bare Ru(0001) surface, reaction Ru(tmm)(CO)3 → Ru(tmm)(CO)2* + CO* (Ru(tmm)(CO)3 = tricarbonyl(trimethylenemethane)ruthenium) at a full inhibitor layer of phenylphosphonic acid (bound by PhPO3H2 → PC6H6O3* + ½ H2; 1.9 per nm²), less one molecule per cell,, supercell area 1.57 nm², p_gas = 10 Pa by transition-state theory on optB88-vdW//r2SCAN+rVV10 (remark: not checked against measurements; from a constrained structure, not a true saddle; no saddle was found; with estimated vibrations) => log10 of the forward rate per site in s⁻¹ at 250 °C, ignoring the reverse reaction 4.2
bare W(110), reaction C11H26NSi* + H2O → C11H27NOSi + H* at a full inhibitor layer of (dimethylamino)dimethyl(octyl)silane (bound by SiMe2(nOct)(NMe2) → SiC11H26N* + CH3*; 1.3 per nm²), 1.48 nm² cell, gas at 10 Pa by transition-state theory on rev-vdW-DF2//r2SCAN+rVV10 (remark: r2SCAN+rVV10 missed its lab check on layers' densities and losses; the reference surface relaxed to a lower form) => E_a,des of the gaseous product at 250 °C (Arrhenius) 1.77 eV, lg(k_des/s⁻¹) for gaseous product desorption, T = 250 °C 4.7